Calculated properties

Calculations on solid C14H36N8Si (SMILES CN(C)C(=N[Si](N=C(N(C)C)N(C)C)(N(C)C)N(C)C)N(C)C) (hypothetical molecular crystal built by substitution into the Ge analogue's structure, P21/c, 4 f.u. per primitive cell) with rev-vdW-DF2 yield a mean Si-N bond length of 1.731 Å, a shortest intermolecular N-H contact of 2.53 Å, a shortest intermolecular H-H contact of 2.07 Å and a shortest intermolecular C-H contact of 2.65 Å.
With rev-vdW-DF2, we obtain for solid C12H32N4Si (SMILES CC(C)N[Si](NC(C)C)(NC(C)C)NC(C)C) (molecular crystal, space group C2, 1 formula unit per primitive cell) a mean Si-N bond length of 1.731 Å, a shortest intermolecular N-H contact of 2.45 Å, a shortest intermolecular H-H contact of 2.23 Å and a shortest intermolecular C-H contact of 2.85 Å.